{"compound": "tetragonal CuBS2", "space_group": "I-42d", "system": "under uniaxial strain of -1% in the [110] direction", "method": "PBEsol", "remark": "without LO-TO splitting", "highest Γ-point phonon frequency [cm-1]": 665}
{"compound": "MgPt2In", "space_group": "I4/mmm", "system": "+3% biaxial strain in the (001) plane", "method": "SevenNet-l3i5 (machine-learned potential)", "remark": "without LO-TO splitting", "highest Γ-point phonon frequency [cm-1]": 244}
{"compound": "CaRh3Ga2", "space_group": "P6/mmm", "method": "PET-OMAD-S (machine-learned potential)", "remark": "without LO-TO splitting", "highest Γ-point phonon frequency [cm-1]": 296}
{"compound": "tetragonal NaLiCdTiO4", "space_group": "I-4", "method": "r2SCAN", "remark": "without LO-TO splitting", "highest Γ-point phonon frequency [cm-1]": 736}
{"compound": "trigonal Ba2Au", "space_group": "P-3m1", "method": "HSE06", "remark": "without LO-TO splitting", "highest Γ-point phonon frequency [cm-1]": 82}
{"compound": "orthorhombic AuRhF4", "space_group": "Cmmm", "method": "rVV10", "remark": "without LO-TO splitting", "highest Γ-point phonon frequency [cm-1]": 472}
{"compound": "hexagonal Ta4Nb3", "space_group": "P6/mmm", "system": "under biaxial strain of -1.2% in the (0001) plane", "method": "r2SCAN", "remark": "without LO-TO splitting", "highest Γ-point phonon frequency [cm-1]": 335}
{"compound": "rhombohedral InGa3P2Sb2", "space_group": "R3m", "system": "lattice parameters set to InGa3As2Sb2 values", "method": "PBEsol", "remark": "without LO-TO splitting", "highest Γ-point phonon frequency [cm-1]": 330}